Computed values

La2Cu2Pb (Cmmm) / r2SCAN meta-GGA / bulk modulus: 61 GPa
LiTl8YCu6F24 (Pm-3) / r2SCAN meta-GGA / bulk modulus: 59 GPa
Pd3Pt3Sn2Si (P-62m) / r2SCAN meta-GGA / bulk modulus: 176 GPa
Hf3SiN (Cmcm) / r2SCAN meta-GGA / bulk modulus: 186 GPa